Simulation summary

When the reaction C3H8(g) → CH(CH3)2* + H* (dissociative adsorption; CH(CH3)2 goes to the In atom and H to the N atom) at two top atoms that face each other across a trough (bare In and bare N) on clean InN(10-10) (1.61 nm² cell) is calculated with transition-state theory on RPBE//r2SCAN+rVV10 (remark: r2SCAN+rVV10 missed its lab check on barriers), the log rate (base 10, s⁻¹ per free site) with the gas at 1 Torr as the initial state, at 400 °C is -7.0, the log rate (base 10, s⁻¹ per free site) with the gas at 1 Torr as the initial state, at 550 °C is -5.4 and the log rate (base 10, s⁻¹ per free site) with the gas at 1 Torr as the initial state, at 700 °C is -4.3.
When the reaction H2 → H* + H* (dissociative adsorption) on clean copper (110) surface (1.08 nm² cell) is calculated with transition-state theory on r2SCAN+rVV10 (remark: this method missed its lab check on barriers), the log rate (base 10, s⁻¹ per free site) with the gas at 1 Torr as the initial state, at 100 °C is 0.9, the log rate (base 10, s⁻¹ per free site) with the gas at 1 Torr as the initial state, at 200 °C is 1.6, the log rate (base 10, s⁻¹ per free site) with the gas at 1 Torr as the initial state, at 300 °C is 2.1 and the log rate (base 10, s⁻¹ per free site) with the gas at 1 Torr as the initial state, at 400 °C is 2.4.
We ran transition-state theory on HSE06-D3(BJ)//r2SCAN+rVV10 on the etch step (*N)3Si(OH) + H2O(g) → (*N)2Si(OH)2 + *NH (H2O breaking the Si-N back bond, with a neighbouring group of the surface as the proton's relay) on NH₂/NH-terminated β-Si₃N₄(101̄0) (4.5 NH₂/nm², 4.5 NH/nm²) (1.32 nm² cell) (remark: r2SCAN+rVV10 missed its lab check on barriers) and found that its log10 of the rate of passage through the TS in s⁻¹ per free site from the gas-phase reactant at 1 Torr and 25 °C is -37.6, its log10 of the rate of passage through the TS in s⁻¹ per free site from the gas-phase reactant at 1 Torr and 250 °C is -20.8, its log10 of the rate of passage through the TS in s⁻¹ per free site from the gas-phase reactant at 1 Torr and 600 °C is -11.8, its log10 k (k in s⁻¹, reaction from the adsorbed state, 25 °C) is -36.5, its log10 k (k in s⁻¹, reaction from the adsorbed state, 250 °C) is -15.8 and its log10 k (k in s⁻¹, reaction from the adsorbed state, 600 °C) is -4.8.
When the ligand transfer F* + SiCl3(CH3) → Cl* + SiFCl2(CH3), which hands Cl to a top Mg atom (originally bonded to 5 F) on MgF2(110) (1.58 nm² cell) is calculated with transition-state theory on rev-vdW-DF2//r2SCAN+rVV10 (remark: r2SCAN+rVV10 missed its lab check on barriers), the lg(r/s⁻¹) per free surface site at 150 °C, starting from the gas at a pressure of 1 Torr is -0.8, the lg(r/s⁻¹) per free surface site at 250 °C, starting from the gas at a pressure of 1 Torr is -0.6, the lg(r/s⁻¹) per free surface site at 350 °C, starting from the gas at a pressure of 1 Torr is -0.4, the log10 of the surface reaction rate constant in s⁻¹ at 150 °C, from the adsorbed state is 2.4, the log10 of the surface reaction rate constant in s⁻¹ at 250 °C, from the adsorbed state is 4.2 and the log10 of the surface reaction rate constant in s⁻¹ at 350 °C, from the adsorbed state is 5.4.